According to DFT-r2SCAN, YSi (No. 63) has a nearest neighbours (Si–Si) of 2.46 Å and a nearest neighbours (Y–Si) of 2.95 Å. According to DFT-r2SCAN, Au6ZnGa2 (No. 12) has a nearest neighbours (Au–Ga) of 2.62 Å and a nearest neighbours (Au–Zn) of 2.70 Å. At the DFT-r2SCAN level, FeGeS (P21/c) shows a nearest neighbours (Fe–S) of 2.21 Å and a nearest neighbours (Fe–Ge) of 2.32 Å. At the r²SCAN+U level, Cu3Ti2Ta2O12 (No. 12) shows a nearest neighbours (Cu–O) of 1.96 Å, a nearest neighbours (Ti–O) of 1.97 Å and a nearest neighbours (Ta–O) of 1.98 Å. At the DFT-r2SCAN level, AgPdInF6 (No. 102) shows a nearest neighbours (In–F) of 2.08 Å, a nearest neighbours (Pd–F) of 2.18 Å and a nearest neighbours (Ag–F) of 2.35 Å. According to DFT-r2SCAN, TiTaMnCo (P4mm) has a nearest neighbours (Ti–Mn) of 2.59 Å, a nearest neighbours (Ta–Mn) of 2.60 Å and a nearest neighbours (Ti–Co) of 2.61 Å. At the r²SCAN+rVV10 level, sanguite (KCuCl3) (No. 14) shows a nearest neighbours (Cu–Cl) of 2.23 Å and a nearest neighbours (K–Cl) of 3.13 Å. According to r²SCAN+rVV10, TlCuOsCl6 (No. 5) has a nearest neighbours (Os–Cl) of 2.32 Å, a nearest neighbours (Cu–Cl) of 2.34 Å and a nearest neighbours (Tl–Cl) of 3.10 Å.